Simulation summary

| Compound | Case | Theory | Remark | Integrated s spin density within the atom's PAW sphere [electrons] | p spin population ρp inside the atom's PAW sphere [electrons] |
|---|---|---|---|---|---|
| reduced-density amorphous InGaZnO4 (ρ = 5.53 g cm⁻³) | O atom (neighbours Zn at 2.05 Å (which has 4 O), In at 2.12 Å (5 O), In at 2.18 Å (3 O), In at 2.22 Å (6 O); 2.9 Å from the defect) at an O vacancy holding one H (charge 0; as H on metal; the missing O was bonded to 3 In and 1 Ga; nearest metals Ga at 1.9 Å, In at 2.3 Å, In at 2.5 Å, In at 2.8 Å and In at 2.9 Å) | HSE06 on r2SCAN geometries | a learned potential made the glass; this form is never the stable one in HSE06 | 0.006 | 0.061 |